| Crystal | Space group | Theory | Mass per unit volume [g/cm^3] | Mean nearest-neighbour (NN) spacing [Å] | Unit-cell edge length a [Å] | Unit-cell parameter c [Å] | Mean Sb-site bond distance (CN = 4) [Å] |
|---|---|---|---|---|---|---|---|
| CuSiSbS | R3m | r2SCAN meta-GGA | 4.658 | 2.293 | 3.961 | 19.32 | 2.584 |